crystal, space group, system, functional, remark, initial slope dρ_H/dB of the ordinary Hall resistivity for B ∥ a at 295 K (negative if electron-like) [×10⁻¹⁰ m³/C], normal Hall coefficient at 295 K in a weak magnetic field parallel to c (negative for n-type conduction) [×10⁻¹⁰ m³/C], "ordinary Hall effect (OHE) coefficient averaged over orientations at 295 K (weak field, negative for electrons) [×10⁻¹⁰ m³/C]"
CaCu2P2, I4/mmm, r2SCAN structure, LAK + Boltzmann transport with a constant relaxation time, the same calculation in r2SCAN missed its lab check on Hall coefficients for a constant mean free path; the mean Hall coefficient's sign depends on the scattering that is assumed, 15.4, -6.81, 8.00